{"compound": "Al0.75Sc0.25N in the sodium chloride structure with Mg occupying 2.08% of the cation positions and O occupying 2.08% of the anion positions", "system": "zero pressure, one Al35Sc12MgN47O SQS", "method": "DFT-PBEsol", "remark": "not checked against measurements", "lattice parameter a [Å]": 4.176}
{"compound": "gas-phase dissociative ionization e⁻ + AlCl3(PMe3) → AlCl3 + PMe3⁺ + 2 e⁻", "method": "PBE0-D3(BJ)//ωB97X-D3(BJ)", "remark": "not checked against measurements", "thermochemical threshold E_th(0 K) [eV]": 9.28}
{"compound": "the reaction CH2NH* → CHNH* + H* on Si-terminated CoSi2(111)", "method": "harmonic transition-state theory on rev-vdW-DF2", "remark": "this method missed its lab check on barriers", "log10 k_f(200 °C) in s⁻¹": 4.5, "log10 k_f(300 °C) in s⁻¹": 6.0, "log10 k_f(400 °C) in s⁻¹": 7.2, "log10 k_b (s⁻¹ per site, unit coverages) at 300 °C": 6.0, "base-10 logarithm of the reactive sticking coefficient at 300 °C": 0.0}
{"compound": "Gd/F co-substituted tetragonal HfO2 of space group P42/nmc, with Gd on 3.12% of cation sites and F on 1.56% of anion sites", "system": "zero pressure, one Hf31GdO63F SQS", "method": "r2SCAN+rVV10", "remark": "not checked against measurements; the cell is held, and may deform if free", "average high-frequency dielectric constant ε_∞": 4.72}
{"compound": "Ir(111) slab, initially bare, with Br surface coverage of 11.8 atoms per square nanometre", "system": "reaction Br(g) → Br(surface), cell area 0.76 nm²", "method": "RPBE//r2SCAN+rVV10", "remark": "r2SCAN+rVV10 missed its lab check; a rebuilt layer, which a real surface needn't reach", "cumulative average reaction energy up to this coverage, starting from zero [eV]": -1.70}
{"compound": "MoP", "space_group": "P-6m2", "system": "slip by 1/3[2-1-10] on (01-10)", "method": "DFT (r2SCAN)", "remark": "not checked against measurements", "unstable stacking fault energy γ_usf with relaxation only normal to the slip plane [mJ/m²]": 2057, "normalized displacement at the GSFE curve maximum, with atoms relaxed only normal to the fault plane": 0.5, "τ_max (relaxed only along the normal) [GPa]": 19.36}
{"compound": "clean Si(100)-p(2×2) surface with buckled dimers", "system": "etch step Br2(g) → 2 Br (each on 1 Si) (Br2 breaking its Br-Br bond), in-plane cell area of 1.18 nm²", "method": "HSE06-D3(BJ)//r2SCAN+rVV10", "remark": "not checked against measurements", "energy of reaction (infinitely separated reactants to product) [eV]": -4.98}
{"compound": "TaN", "space_group": "P-6m2", "system": "Si diffusion via vacancies, substitutional on the Ta site, paired with V_Ta", "method": "RPBE on r2SCAN geometries", "remark": "the same calculation in r2SCAN missed its lab check; a structure wasn't relaxed in its final electronic state", "extrinsic diffusion activation energy (fixed vacancy concentration) [eV]": 2.45}
{"compound": "ZnO", "space_group": "P63mc", "system": "I1 stacking fault on (0001), with 2×10²⁰ free electrons per cm³", "method": "PBEsol on r2SCAN geometries", "remark": "not checked against measurements", "fault energy per unit area [mJ/m²]": 25.6}
{"compound": "perovskite-phase CaHfO3", "system": "(001) layer biaxially strained by -2%, P21/m space group", "method": "DFT-PBEsol", "remark": "not checked against measurements", "calculated band gap [eV]": 4.42}
{"compound": "the reaction cyclo[CH(SiCl2)CHCHCHCH]* → cyclo[CH(SiCl)CHCHCHCH]* + Cl* on Si-terminated ZrSi2(021) (axes c < a < b)", "method": "RPBE//rev-vdW-DF2", "remark": "not checked against measurements", "ΔE of reaction with adsorbates at infinite separation [eV]": -0.64}
{"compound": "O vacancy near the SiO2/Si0.75Ge0.25(001) interface, with Si0.75Ge0.25 strained to Si", "system": "depth 0.3 Å in Si0.75Ge0.25 from interface 1, 2 Si nearest neighbours", "method": "TASK", "remark": "one site in one model; shallow levels aren't counted", "sole stable charge state within the Si0.75Ge0.25 band gap [e]": 0.00}